{"formula": "non-crystalline Co55Nb20Si15Hf10", "xc": "DFT (r2SCAN)", "remark": "a learned potential made the glass; this method failed its lab check", "phononic thermal conductivity k_ph at 300 K [W/mK]": 0.61}
{"formula": "non-crystalline Fe46B31Co13Ti10", "xc": "DFT (r2SCAN)", "remark": "a learned potential made the glass; this method failed its lab check", "phononic thermal conductivity k_ph at 300 K [W/mK]": 0.88}